Calculated properties

Crystal & System & Functional & Remark & avg. ICOHP (O–Mg back bonds, intact), before modification, surface O binding 1 added H [eV] & Final-state average ICOHP of the unbroken back bonds to Mg of surface O atoms having 1 added H neighbours [eV] \\
\hline
initially bare MgO(100), after adsorbing 2.8 HCl per nm² & 1.41 nm² cell & r2SCAN+rVV10 & a rebuilt layer, which a real surface needn't reach; from a provisional projection & -1.45 & -1.14 \\